DFT results

Compound; Space group; Case; Theory; Remark; Result
HfO2; Pca21; In on Hf's site, net spin 1 μB at charge 0 and 0 μB at charge -1; HISS + one-dimensional multiphonon theory with HSE06 coupling; "the same atoms are lower as another defect; near or past the s-wave limit, so it only shows fast capture; such values missed their lab check badly, and real capture can be far faster"; direct multiphonon capture cross-section at 300 K (hole capture at charge -1) 3.5e-13 cm²
anatase (titania); -; vanadium-for-Ti substitution, N↑ − N↓ equivalent to 0 μB at q = +1 and 1 μB at q = 0; r²SCAN + one-dimensional multiphonon theory with HSE06 coupling; "the carrier changes its orbital on the way; the host also self-traps holes; such values missed their lab check badly, and real capture can be far faster"; direct multiphonon capture cross-section at 300 K (hole capture at charge 0) 3.1e-20 cm²